Calculated properties

Calculations on MgBeSe$_{2}$ [Cm] with r2SCAN meta-GGA yield a lattice constant a of 12.91 Å, a lattice constant b of 3.875 Å, a lattice constant c of 6.926 Å, a density of 3.712 g/cm³, a mean distance to the nearest neighbour of 2.325 Å and a β of the conventional cell of 99.02 °. With SOGGA, we obtain for ScHfSb [P4/nmm] a formation energy of -0.73 eV/atom. With r2SCAN meta-GGA, we obtain for MgPt2Ni [C2/m] a lattice constant a of 5.601 Å, a lattice constant b of 7.113 Å, a lattice constant c of 2.829 Å, a density of 13.94 g/cm³, a mean distance to the nearest neighbour of 2.668 Å and a mean distance from Ni to its 12 nearest neighbours of 2.718 Å. With GLLB-SC, we obtain for Zr2N2S [P-3m1] (-1.6% uniaxial strain along [0001]) a theoretical smallest direct gap of 2.683 eV.